Calculated properties

Q: What does r2SCAN+rVV10 give for the ligand transfer F* + Hhfac → hfac* + HF, which hands hfac to a top Al atom (originally bonded to 2 O and 2 F) on fluorinated α-Al2O3(0001), θ(F) = 10.2 nm⁻² (1.37 nm² cell) (remark: the starting site has a lower form)?
A: The equilibrium length of the newly formed O-Al bond in the optimized product structure is 1.81 angstrom.